Simulation summary

(101)-oriented alpha-cristobalite SiO₂ with 4.9 Q3 Si-OH surface sites per nm², band of the antisymmetric Mo-Cl stretch of Cl bonded to Mo (one mode per cell) at the reacting site after the step O-H* + MoCl5 → O-MoCl4* + HCl, cell area 1.6 nm²
functional: rev-vdW-DF2
remark: such values missed their lab check in r2SCAN+rVV10; the product may have lower forms; less sure, as it couples to atoms that were held
ν̃_harm: 422 cm^-1

bond scission of adsorbed NH₂NH that gives NHNH* and H* on platinum (111)
functional: harmonic transition-state theory on r2SCAN+rVV10//rev-vdW-DF2
remark: the same calculation in rev-vdW-DF2 missed its lab check on barriers
log10 of the rate constant of the forward reaction in s⁻¹ at 200 °C: 4.5
log10 of the rate constant of the forward reaction in s⁻¹ at 300 °C: 6.1
log10 of the rate constant of the forward reaction in s⁻¹ at 400 °C: 7.2
base-10 logarithm of the per-site reverse rate constant in s⁻¹ at 300 °C and unit coverages: 6.9